Within ωB97M-V/SMD//B3LYP-D4, the third intermediate in the aqueous cleavage of the Si-O bond of Si-OH at a corner of the cube Si8O12, whose other corners bear H (a cluster model of SiO2) by water (3 further explicit waters, in pure water, associative path; at this point: adduct) is found to have a Si–O(leaving group) Wiberg bond index of 0.37, a partial charge on the central Si from IAO population analysis of 1.89 e and an IAO atomic charge on the departing O atom of -0.71 e.

A F–Si defect pair (F_C–Si_C) in 4H-SiC (4H polytype, charge +1, on the C site with 4 Si at 1.89 Å, atom: Si with 4 Si at 2.17 to 2.21 Å, part of the defect) was studied in PBEsol ΔSCF on r2SCAN geometries (remark: such values missed their lab check; the frozen core may make Si's shifts 10 to 20% too large), where its Si 2p binding energy minus its site-averaged value in the defect-free lattice equals -2.15 eV.

Within GGA-PBEsol, a (110) superlattice of perovskite BaTiO3 and BaSnO3 (2 and 2 cation planes in turn, stress-free) (remark: not checked against measurements) is found to have an energy with respect to 0.5 BaTiO3 + 0.5 BaSnO3 in their perovskite phases of 0.3 meV per formula unit.

one Sr atom on substrate-free monolayer 1H-MoTe2 with one vacant Mo site (where it lands) was studied in r2SCAN+rVV10 (remark: the spin state depends on the k-mesh), where its local magnetic moment on the Sr atom from Hirshfeld partitioning equals 0.02 μB and its net spin moment equals 2 μB.

The reaction Hf* + 4 F* + 4 Zn(C2H5)2(g) → Hf vacancy + Hf(C2H5)4(g) + 4 ZnF(C2H5)(g) at a top Hf atom (originally bonded to 6 F) on HfF4(-111) (1.78 nm² cell) was studied in RPBE//r2SCAN+rVV10 (remark: r2SCAN+rVV10 missed its lab check on which materials etch), where its ΔE_rxn per atom removed (overall reaction) equals 6.17 eV.

Within r2SCAN molecular dynamics, the recoil ejection of AlO from the surface of initially bare Al(110), then modified (added O: 2.2 per nm²) (kick along the outward normal to the group AlO as a whole with ligands that it shared with its neighbours, which has 6 Al-Al, 1 Al-O and 2 O-Al bonds to the surface and whose Al lies 1.29 Å below the highest atom, 0.90 nm² cell at 0 K, one trajectory after a recoil of 8.59 eV) is found to have an angle between the flight direction and the surface normal as the Al comes clear of 14 °, a lateral translational energy of Al upon detachment from the surface of 0.02 eV, a slab KE as Al clears the surface of 2.75 eV and a maximum substrate atom displacement at the moment of Al escape of 0.87 Å.

Within HSE, Br_i migration in ZnO (path: the lowest for long-range travel, charge -1) (remark: a rival form or path lies close; not checked against measurements) is found to have a lowest principal value of the elastic dipole difference, saddle point minus orientation-averaged ground state (positive = expansive) of -9.0 eV, an intermediate principal value of the saddle-point elastic dipole tensor relative to the orientation-averaged ground state (positive = expansive) of -4.6 eV and a ΔP_max, largest principal elastic dipole of the transition state after subtracting the orientation-averaged ground-state dipole (positive for dilatation of the crystal) of -0.4 eV.

Within HSE06 on r2SCAN geometries, an Al atom inserted into amorphous GeS2 (charge +1, Fermi level at mid-gap, mean over cells' lowest sites) (remark: not checked against measurements; a learned potential made the glass; the guest binds to a flaw of the glass in some cells) is found to have a solution energy with a gas-phase Al atom as reference of -5.76 eV.